First-principles data

DFT-HSE06 gives SnO (space group Pca2<sub>1</sub>) a computed minimum vertical gap between the valence and conduction bands of 2.77 eV, a computed band gap including spin-orbit coupling of 2.21 eV and a computed lowest direct energy gap with spin–orbit effects of 2.73 eV. Measurements on SnO (P4/nmm) find a smallest direct gap of 2.27 eV and a band gap of 0.7 eV (indirect, approximate). DFT-HSE06 gives K<sub>6</sub>Po<sub>2</sub>Se (space group Immm) a computed minimum vertical gap between the valence and conduction bands of 2.41 eV, a computed band gap including spin-orbit coupling of 1.79 eV and a computed lowest direct energy gap with spin–orbit effects of 1.86 eV.